Calculated properties

- Cu at the Σ3 (112)[1-10] symmetric tilt grain boundary (coherent twin) in bcc W, substituting for W, 8.13 solute atoms per nm²: r2SCAN + Landauer transport (remark: this method missed its lab check on pure metals' clean boundaries; the functionals differ widely on the added resistance; may not be converged) solute contribution to the specific grain boundary resistance 0.23 fΩ m², area-normalized resistance 1.23 fΩ m², ⟨R⟩, average electron reflection probability 50.7 %, Landauer conductance per unit area 0.4136 ×10¹⁵ S/m²